Calculated properties

We ran r2SCAN molecular dynamics on the recoil ejection of Br from the surface of hydroxylated monoclinic HfO2(001), with 7.6 bridging OH per nm², then modified (OH replaced by Br: 0.9 per nm²) (outward normal impulse on an outermost bromine atom bound to 1 surface hafnium atom, recoil energy 5.766 eV, one trajectory in a 1.06 nm² simulation cell at 0 K) and found that its surface-normal KE of Br (t = 14.8 fs) is 5.33 eV, its surface-normal KE of Br (t = 28.3 fs) is 4.71 eV, its surface-normal KE of Br (t = 43.3 fs) is 4.12 eV, its surface-normal KE of Br (t = 59.8 fs) is 3.59 eV and its surface-normal KE of Br (t = 77.8 fs) is 3.13 eV.